DFT results

- cubic Sn7Pb [P-43m]: PBEsol+D3(BJ) (remark: doubtful: it includes the strain energy of another functional's geometry) energy of mixing from Sn and Pb in the Fd-3m structure 10.27 meV/atom
- tetragonal Ta3W2Mo [P4/mmm]: SG4 (remark: without LO-TO splitting) highest zone-center phonon 230 cm⁻¹
- Sr8RuPt3 [Pm-3m]: DFT-r2SCAN (remark: without LO-TO splitting) highest zone-center phonon 150 cm⁻¹
- trigonal In4Al2N5Sb [P3m1]: optB88-vdW calculated band gap 0.00 eV
- rhombohedral CaRhF6 [R-3]: DFT-r2SCAN (remark: without LO-TO splitting) highest zone-center phonon 612 cm⁻¹
- GeSi4 [Imma]: DFT-PBEsol calculated smallest direct gap 0.361 eV
- tetragonal K2SF4Cl2 [I4/m]: DFT-PBEsol (remark: without LO-TO splitting) highest zone-center phonon 493 cm⁻¹
- monoclinic Pb3CdSSe3 [Cm]: DFT-PBEsol volume 26.1 Å³ per atom
- orthorhombic Sc2HfTe4 [Cmmm], +2% biaxial strain in (001), no Poisson relaxation: DFT-PBEsol density of states within about 0.2 eV of the Fermi level 0.600 states/eV per atom, energy relative to the unstrained cell 8.292 meV/atom, mean in-plane stress, positive in tension 2.329 GPa
- rhombohedral ordered InP0.25Sb0.75 [R3m], with the lattice vectors of Ga4PSb3: PET-OMAD-S (machine-learned potential) (remark: without LO-TO splitting) highest zone-center phonon 362 cm⁻¹
- rhombohedral CsK2BiF6 [R3], P = 3 GPa: DFT-PBEsol (remark: without LO-TO splitting) highest zone-center phonon 432 cm⁻¹
- orthorhombic CaTl2Te4 [Cccm]: DFT-PBEsol volume 33.4 Å³ per atom